DFT results

a (100)-oriented tetragonal Ga2PdPtCa surface [#129] (6.1-Å-thick slab) was studied in PBEsol, where its theoretical band gap equals 0.0 eV. Within HISS, InGa3AsSb3 [R3m] is found to have a theoretical band gap of 0.0 eV. a (110)-oriented tetragonal NiCo3Fe3 surface [#107] (5.2-Å-thick slab) was studied in r2SCAN+rVV10, where its theoretical band gap equals 0.0 eV. The (10-10) surface of YSc3Ni4 [R-3m] (5.1 Å film) was studied in HSE06, where its theoretical band gap equals 0.0 eV. hexagonal GaAuZr [#187] was studied in HISS, where its theoretical band gap equals 0.0 eV. orthorhombic Sr2CsSbO5 [#71] was studied in GW (G0W0 from r2SCAN), where its theoretical band gap equals 4.6 eV. Within HSE06, a (11-20)-oriented hexagonal SnZr4C2Se surface [#187] (5.1-Å-thick slab) is found to have a theoretical band gap of 0.0 eV. Within HISS, a slab cut parallel to the (110) plane of BiFr3 (t ≈ 10 Å, outermost Fr atoms replaced with Na) is found to have a theoretical band gap of 0.0 eV. LaGaSe2 [Cmcm] was studied in HSE06, where its theoretical band gap equals 0.0 eV. Within HSE06, orthorhombic AgCuLu2Ba2S6 [#38] is found to have a theoretical band gap of 2.2 eV. Within PBEsol, the (010) surface of Fe2Co2Al7 [C2/m] (3.7 Å film) is found to have a theoretical band gap of 0.0 eV. Within WC, Sc6As4TeS [C2/m] is found to have a theoretical band gap of 0.0 eV. a (11-20)-oriented rhombohedral HfZnN2 surface [#166] (13.2-Å-thick slab) was studied in HSE03, where its theoretical band gap equals 2.2 eV. The (110) surface of HfZr3N4 [P4/mmm] (4.5 Å film) was studied in r2SCAN+SOC, where its theoretical band gap equals 0.0 eV. Within HSE06, the (11-20) surface of AgSn2Sb [R-3m] (4.2 Å film) is found to have a theoretical band gap of 0.0 eV. Within HSEsol, ZnAlGaSeTe3 [P1] is found to have a theoretical band gap of 2.1 eV. tetragonal Ta2TiGe2 [#127] was studied in HSEsol, where its theoretical band gap equals 0.0 eV. Within HSE06, CoNiCu3 [Cm] is found to have a theoretical band gap of 0.0 eV. The (010) surface of Pt2Cu13 [P-1] (10.7 Å film) was studied in HSE06, where its theoretical band gap equals 0.0 eV. Within PBEsol, a (110)-oriented cubic SnNiSc surface [#216] (4.3-Å-thick slab) is found to have a theoretical band gap of 0.0 eV. a (11-20)-oriented hexagonal GaV2C surface [#194] (4.4-Å-thick slab) was studied in r2SCAN+SOC, where its theoretical band gap equals 0.0 eV. a (010)-oriented monoclinic CrSrBaO4 surface [#11] (14.4-Å-thick slab) was studied in r2SCAN, where its theoretical band gap equals 1.1 eV. Within LDA, a slab cut parallel to the (001) plane of Y2MgSe3 (about 9 Å thick, orientation given in the ordered crystal's axes, with dysprosium in place of the outermost yttrium) is found to have a theoretical band gap of 0.0 eV. Within rev-vdW-DF2, trigonal AlAg5 [#164] is found to have a theoretical band gap of 0.0 eV.